First-principles data

r2SCAN meta-GGA predicts that Cu$_2$Au$_8$In (C2/m) has an absolute value of the nuclear quadrupole coupling constant of indium of 107 MHz and a highest ν$_{NQR}$(In) of 17.5 MHz.
r2SCAN meta-GGA gives BaVTeO$_6$ (P$\bar{3}$1c) an absolute value of the nuclear quadrupole coupling constant of vanadium of 13.3 MHz, a highest ν$_{NQR}$(V) of 2.85 MHz, a V$_{zz}$ at the Te nucleus of 1.38 ×10²¹ V/m², an electric field gradient asymmetry η at the tellurium nucleus of 0.41, a V$_{zz}$ at the O nucleus of 8.52 ×10²¹ V/m² and an electric field gradient asymmetry η at the oxygen nucleus of 0.30.
r2SCAN meta-GGA predicts that RbZn2(SeO3)2(OH) (P-1) has an absolute value of the nuclear quadrupole coupling constant of hydrogen of 0.258 MHz and a highest ν$_{NQR}$(H) of 0.199 MHz.
r2SCAN meta-GGA predicts that La$_2$Sc$_2$As$_2$O (I4/mmm) has an absolute value of the nuclear quadrupole coupling constant of scandium of 21.9 MHz, a highest ν$_{NQR}$(Sc) of 4.67 MHz, a V$_{zz}$ at the As nucleus of 1.00 ×10²¹ V/m², an electric field gradient asymmetry η at the arsenic nucleus of 0.00, an absolute value of the nuclear quadrupole coupling constant of arsenic of 7.55 MHz and a highest ν$_{NQR}$(As) of 3.77 MHz.
r2SCAN meta-GGA predicts that BaCoGe (C2/m) has an absolute value of the nuclear quadrupole coupling constant of cobalt of 71.3 MHz, a highest ν$_{NQR}$(Co) of 13.9 MHz, a V$_{zz}$ at the Ge nucleus of -10.8 ×10²¹ V/m², an electric field gradient asymmetry η at the germanium nucleus of 0.92, an absolute value of the nuclear quadrupole coupling constant of germanium of 51.4 MHz and a highest ν$_{NQR}$(Ge) of 7.95 MHz.
r2SCAN meta-GGA predicts that CaFeOS (P6$_3$mc) has an absolute value of the nuclear quadrupole coupling constant of sulfur of 2.38 MHz and a highest ν$_{NQR}$(S) of 1.20 MHz.
r2SCAN meta-GGA gives RbCuO (I4/mmm) an absolute value of the nuclear quadrupole coupling constant of copper of 49.1 MHz, a highest ν$_{NQR}$(Cu) of 24.6 MHz, a V$_{zz}$ at the O nucleus of -5.83 ×10²¹ V/m², an electric field gradient asymmetry η at the oxygen nucleus of 0.14, an absolute value of the nuclear quadrupole coupling constant of oxygen of 3.61 MHz and a highest ν$_{NQR}$(O) of 1.08 MHz.
r2SCAN+U predicts that ZnMnIrO$_6$ (P$\bar{3}$1c) has an absolute value of the nuclear quadrupole coupling constant of manganese of 8.83 MHz, a highest ν$_{NQR}$(Mn) of 2.65 MHz, a V$_{zz}$ at the O nucleus of -7.38 ×10²¹ V/m², an electric field gradient asymmetry η at the oxygen nucleus of 0.42, an absolute value of the nuclear quadrupole coupling constant of oxygen of 4.57 MHz and a highest ν$_{NQR}$(O) of 1.33 MHz.
r2SCAN meta-GGA gives Pd$_5$AlSb (P4/mmm) an absolute value of the nuclear quadrupole coupling constant of antimony of 25.3 MHz and a highest ν$_{NQR}$(Sb) of 7.59 MHz.
r2SCAN meta-GGA gives CaRuRhSi$_2$ (I$\bar{4}$m2) an absolute value of the nuclear quadrupole coupling constant of ruthenium of 41.2 MHz, a highest ν$_{NQR}$(Ru) of 12.4 MHz, a V$_{zz}$ at the Rh nucleus of 5.57 ×10²¹ V/m², an electric field gradient asymmetry η at the rhodium nucleus of 0.00, a V$_{zz}$ at the Si nucleus of 2.01 ×10²¹ V/m² and an electric field gradient asymmetry η at the silicon nucleus of 0.86.
r2SCAN+rVV10 gives Cs$_5$CoO$_2$Te (P4/mmm) an absolute value of the nuclear quadrupole coupling constant of oxygen of 0.528 MHz, a highest ν$_{NQR}$(O) of 0.158 MHz, a V$_{zz}$ at the Te nucleus of -0.92 ×10²¹ V/m² and an electric field gradient asymmetry η at the tellurium nucleus of 0.00.
r2SCAN meta-GGA gives SrPt$_4$Ga$_2$ (P4$_2$/mnm) an absolute value of the nuclear quadrupole coupling constant of gallium of 36.2 MHz and a highest ν$_{NQR}$(Ga) of 18.1 MHz.
r2SCAN meta-GGA predicts that Ca$_{12}$Ni$_6$Ga (Im$\bar{3}$) has an absolute value of the nuclear quadrupole coupling constant of nickel of 7.34 MHz, a highest ν$_{NQR}$(Ni) of 3.74 MHz and a V$_{zz}$ at the Ga nucleus of 0.00 ×10²¹ V/m².
r2SCAN+rVV10 predicts that LaCrTe$_3$ (Pnma) has an absolute value of the nuclear quadrupole coupling constant of chromium of 2.82 MHz and a highest ν$_{NQR}$(Cr) of 1.57 MHz.
r2SCAN meta-GGA predicts that LaRhZn (P$\bar{6}$2m) has an absolute value of the nuclear quadrupole coupling constant of zinc of 8.66 MHz and a highest ν$_{NQR}$(Zn) of 2.60 MHz.
r2SCAN+U predicts that KMnF$_3$ (Imma) has an absolute value of the nuclear quadrupole coupling constant of manganese of 2.38 MHz and a highest ν$_{NQR}$(Mn) of 0.693 MHz.
r2SCAN meta-GGA gives orthorhombic intermetallic SrLaNi2 (Amm2, orthorhombic) an absolute value of the nuclear quadrupole coupling constant of lanthanum of 44.8 MHz and a highest ν$_{NQR}$(La) of 9.38 MHz.
r2SCAN meta-GGA gives BeO (I4/m) an absolute value of the nuclear quadrupole coupling constant of oxygen of 1.18 MHz and a highest ν$_{NQR}$(O) of 0.324 MHz.
r2SCAN meta-GGA gives SrMg2CoGa (P4/mmm) an absolute value of the nuclear quadrupole coupling constant of magnesium of 15.3 MHz, a highest ν$_{NQR}$(Mg) of 4.44 MHz, a V$_{zz}$ at the Co nucleus of 0.31 ×10²¹ V/m², an electric field gradient asymmetry η at the cobalt nucleus of 0.00, an absolute value of the nuclear quadrupole coupling constant of cobalt of 3.19 MHz and a highest ν$_{NQR}$(Co) of 0.684 MHz.
r2SCAN meta-GGA predicts that BiPaMoO$_6$ (P$\bar{3}$1c) has an absolute value of the nuclear quadrupole coupling constant of molybdenum of 7.67 MHz, a highest ν$_{NQR}$(Mo) of 2.30 MHz, a V$_{zz}$ at the O nucleus of 4.04 ×10²¹ V/m², an electric field gradient asymmetry η at the oxygen nucleus of 0.50, an absolute value of the nuclear quadrupole coupling constant of oxygen of 2.50 MHz and a highest ν$_{NQR}$(O) of 0.718 MHz.
r2SCAN meta-GGA predicts that LaCu$_2$Au (Cmcm) has an absolute value of the nuclear quadrupole coupling constant of copper of 11.1 MHz and a highest ν$_{NQR}$(Cu) of 5.60 MHz.
r2SCAN+rVV10 gives NiSe$_2$Br (C2/m) an absolute value of the nuclear quadrupole coupling constant of bromine of 305 MHz and a highest ν$_{NQR}$(Br) of 155 MHz.
r2SCAN+rVV10 predicts that C$_6$H$_6$LaNO$_8$S (P$\bar{1}$) has an absolute value of the nuclear quadrupole coupling constant of lanthanum of 36.0 MHz, a highest ν$_{NQR}$(La) of 7.69 MHz, a V$_{zz}$ at the S nucleus of -2.00 ×10²¹ V/m², an electric field gradient asymmetry η at the sulfur nucleus of 0.84, an absolute value of the nuclear quadrupole coupling constant of sulfur of 3.36 MHz and a highest ν$_{NQR}$(S) of 1.87 MHz.
r2SCAN meta-GGA gives Ba6AuGa2N (P21/c) an absolute value of the nuclear quadrupole coupling constant of nitrogen of 0.313 MHz and a highest ν$_{NQR}$(N) of 0.287 MHz.